{"formula": "BaSrMgAs2", "sg": "Cmc21", "xc": "the RPA on formation and cohesion (on r2SCAN's orbitals)", "atomisation energy per atom within the random phase approximation (RPA) [eV atom⁻¹]": 3.33, "compound formation energy from RPA total energies [eV atom⁻¹]": -1.26}
{"formula": "ZrFe6Ga6", "sg": "Immm", "xc": "the RPA on formation and cohesion (on r2SCAN's orbitals)", "atomisation energy per atom within the random phase approximation (RPA) [eV atom⁻¹]": 3.98}